Simulation summary

crystal	system	functional	remark	net Ru GPC at 100 °C [atoms/nm²]
Ru thermal ALD on a substrate of Ru(0001) (pulse sequence: Ru(1,5-COD)(CO)3, O3)	doses: 10 Pa for 2 s then 100 Pa for 10 s, with 5 s purges, cod: 1,5-cyclooctadiene	a mean-field microkinetic model on RPBE//rev-vdW-DF2 (worse than guessing on published processes)	this model missed its lab check; the model has no sink for the precursor's carbon, so any that stays limits growth; no growth of Ru, with solid RuO2 favoured; that may be false, as this functional puts deposition too far uphill	0.00